Task: estimate the ωB97X result for Cl(O) in Cs₂TeO₂F₄ in C2/m, No. 12 (1 out of 8).
Answer: calculated gap between the highest occupied and lowest unoccupied levels 6.712 eV, total spin magnetic moment of the cell 1 μB and maximum local spin moment 0.281 μB

Task: estimate the r2SCAN result for the TiCoGeSi(100) surface in Pmn2₁, No. 31 (5.7 Å thick film).
Answer: surface energy per unit area 1.51 J/m2

Task: estimate the SevenNet-0 (machine-learned potential) result for WRh₂ in P2₁/m, No. 11.
Answer: atomic volume 14.7 Å³/atom

Task: estimate the HISS result for the Pd₅CuGa₆(010) surface in Cmmm, No. 65 (13.0 Å thick film).
Answer: electronic density of states near the Fermi level (within about 0.2 eV) 0.256 states/eV per atom

Q: What does HSE06 give for Mg2In5Bi in Pbam?
A: The electronic density of states near the Fermi level (within about 0.4 eV) is 0.392 states/eV per atom.

Task: estimate the r2SCAN result for the titanium monotelluride(010) surface in Pnma, No. 62 (11.0 Å thick film).
Answer: surface energy per unit area 0.85 J/m2

Task: estimate the PET-OMAD-S (machine-learned potential) result for ZrTi₅Sn₂ in Pmm2, No. 25.
Answer: shear sound speed (polycrystalline) 2.625 km/s and Debye temperature from elastic wave velocities 333.2 K

Q: What does PET-OMat-S (machine-learned potential) give for Hf(Cr)⁰ in Hf₄Cr₂CN₅ in P3̄m1, No. 164 (supercell size: 48 atoms, reference: pure elements)?
A: The defect formation energy is -2.99 eV.

Q: What does HSE06 give for WMo₂Al₈ in C2/m, No. 12?
A: The electronic density of states near the Fermi level (within about 0.4 eV) is 0.093 states/eV per atom.

Q: What does PET-MAD-S 1.6 (machine-learned potential) give for the SrCuGe(001) surface in P2₁3, No. 198 (6.5 Å thick film)?
A: The surface energy per unit area is 0.84 J/m2.

Task: estimate the PBEsol result for the rubidium silanide(100) surface in P2₁/m, No. 11 (13.8 Å thick film).
Answer: E_vac − E_VBM 4.51 eV

Q: What does HSE06 give for V(Ga)⁰ in Ti₃Ga₂N in P4₁32, No. 213 (24-atom supercell)?
A: The electronic density of states near the Fermi level (within about 0.4 eV) is 0.563 states/eV per atom.

Q: What does LDA give for the Ta₈Pd(100) surface in I4/mmm, No. 139 (19.3 Å thick film) (remark: doubtful: it includes the strain energy of another functional's geometry)?
A: The surface energy per unit area is 3.75 J/m2.

Task: estimate the RS-DDH result for a neutral Zn-on-Cd antisite in CdZn3S3Se in Amm2 (32-atom cell).
Answer: calculated largest eigenvalue gap in the neighborhood of the Fermi level 2.446 eV and calculated gap between the highest occupied and lowest unoccupied levels 2.446 eV

Q: What does r2SCAN give for Pb(In) in Ca₂PdIn in P4/mmm, No. 123 (1 out of 8)?
A: The lattice volume change on a per-atom basis is 0.293 %.

Q: What does HSE06 give for the (010) surface of Pb5S2SeTe2 in C2/m (6.5 Å film)?
A: The average nearest-neighbour interatomic distance is 2.828 angstrom, the z_max − z_min of the slab's atomic positions is 4.735 angstrom and the smallest interatomic separation is 2.710 angstrom.